Calculated properties

| Compound | Space group | Method | Result | experimental value |
|---|---|---|---|---|
| Sr2Ag(AsO4)2 | C2/m | DFT-r2SCAN | electrons per atom (filled shells, O 2p) 5.0; band centre from the valence band top (filled shells, O 2p) -2.93 eV | - |
| SnSbAs | Imm2 | r²SCAN+rVV10 | band centre from the Fermi level (filled shells, Sb 5p) -3.41 eV; electrons per atom (filled shells, As 4s) 1.7; band centre from the Fermi level (filled shells, As 4s) -10.91 eV; electrons per atom (filled shells, As 4p) 3.5; band centre from the Fermi level (filled shells, As 4p) -3.34 eV | - |
| ScCu4Al | F-43m | DFT-r2SCAN | interband ε2 (3 eV) 12; interband ε2 (5 eV) 9.3 | - |
| CrCl3 | C2/m | r²SCAN+U+rVV10 | elastic constant (C44) 5.9 GPa; elastic constant (C55) 5.9 GPa; elastic constant (C66) 26.7 GPa; elastic constant (C15) 0.3 GPa; elastic constant (C25) -1.0 GPa; elastic constant (C35) -0.4 GPa | - |
| CaRhAsF | P4/nmm | DFT-r2SCAN | mean interband ε2 from 800 to 2500 nm 6.4 | - |
| Sc5Bi | Cmmm | DFT-r2SCAN | mean interband ε2 from 800 to 2500 nm 32 | - |
| PtSnS | P213 | DFT-r2SCAN | mean Bader charge (Pt) -0.47 e; mean Bader charge (Sn) 1.12 e; mean Bader charge (S) -0.65 e | - |
| Pb2Mn3O8 | C2/m | r²SCAN+U+rVV10 | electrons per atom (filled shells, Pb 6s) 1.8; band centre from the valence band top (filled shells, Pb 6s) -5.66 eV; electrons per atom (filled shells, Pb 6p) 0.9; band centre from the valence band top (filled shells, Pb 6p) -3.52 eV; electrons per atom (filled shells, Mn 3d) 4.8; band centre from the valence band top (filled shells, Mn 3d) -4.40 eV | - |
| PuMoO6 | P21/c | r²SCAN+U | nearest neighbours (Pu–O) 1.73 Å; nearest neighbours (Mo–O) 1.76 Å | - |
| Ca2CoVO6 | P21/m | r²SCAN+U shifted to the HSE06 gap | calculated onset above band gap 0.26 eV; onset of direct absorption at 10 per μm 2.88 eV; direct absorption at 589 nm 0.00 per μm; efficiency of an ideal solar cell 0.5 μm thick by direct absorption 6.9 % | - |
| AgZnGaS3 | Cm | DFT-r2SCAN | mean Bader charge (Ag) 0.43 e; mean Bader charge (Zn) 0.97 e; mean Bader charge (Ga) 1.33 e; mean Bader charge (S) -0.91 e | - |
| MnSeO4 | Pnma | r²SCAN+U | shear modulus 30.8 GPa; Young's modulus 79.3 GPa; Poisson ratio 0.29; density 4.04 g/cm³; hydrostatic bulk modulus 58.1 GPa; universal anisotropy index 0.35 | density 4.157 g/cm³ (β, ZnSO4 type, X-ray density) |